First-principles data

crystal & space group & system & method & longitudinal modulus C$_{L}$ as entered in AMSET [GPa] \\
\hline
magnesium ditelluride (MgTe$_{2}$) & Pnnm & temperature: 900, bands: hse06, carriers: electrons, doping: 19 & strained cells' stresses (r2SCAN) & 67 \\
Ba8Au4AsP3 & Pm-3m & temperature: 600, bands: hse06, carriers: holes, doping: 19 & strained cells' stresses (r2SCAN+rVV10) & 77 \\
RbGaSb$_{4}$ & Pnma & temperature: 300, bands: hse06, carriers: holes, doping: 19 & strained cells' stresses (r2SCAN+rVV10) & 50 \\
Cu3AgP8 & P1 & temperature: 600, bands: hse06, carriers: holes, doping: 19 & strained cells' stresses (r2SCAN) & 121 \\
Ba$_{3}$CaTe$_{2}$S$_{3}$ & P6$_{3}$/m & temperature: 600, bands: hse06, carriers: electrons, doping: 19 & strained cells' stresses (r2SCAN+rVV10) & 50 \\
Th3P4-type hafnium(IV) nitride & - & - & strained cells' stresses (r2SCAN) & 372 \\
NaBaCdBi & F$\bar{4}$3m & temperature: 300, bands: hse06, carriers: holes, doping: 19 & strained cells' stresses (r2SCAN+rVV10) & 41 \\
Zn2BiSb3 & P41 & temperature: 600, bands: hse06, carriers: electrons, doping: 19 & strained cells' stresses (r2SCAN+rVV10) & 73 \\